Simulation summary

According to r²SCAN+rVV10, SnPtSe4 (C2/m) has a Hill shear modulus of 25.97 GPa, a Hill-averaged Young's modulus of 64.78 GPa and a ν (Hill average) of 0.247.

According to r2SCAN, Mg6S2SeTe3 (P3m1) has a calculated E_gap of 2.12 eV.

According to GW (G0W0@PBEsol), Cs2AuAs (Cmcm) has a calculated E_gap of 1.57 eV.

At the MACE-MPA-0 (machine-learned potential) level, HfRuRhIn (P4_2/mmc) shows an energy relative to the F-43m ordering of -5.007 meV per atom.

According to r²SCAN+D3(BJ), ordered Zr0.5Ti0.5S3 (P-1) has a conduction-band effective mass of 0.90 m₀.

According to r2SCAN, Cu6AlSn (P-6m2) (on the lattice of Cu6InSn) has a mean nearest-neighbor separation of 2.614 Å and an avg. NN distance at the Al site (12 neighbors) of 2.705 Å.

At the r2SCAN level, CsTaCl6 (F-43m) shows a V/N of 34.8 Å^3/atom.

At the MACE-MPA-0 (machine-learned potential) level, AgCu5 (P-3m1) shows a V/N of 13.2 Å^3/atom.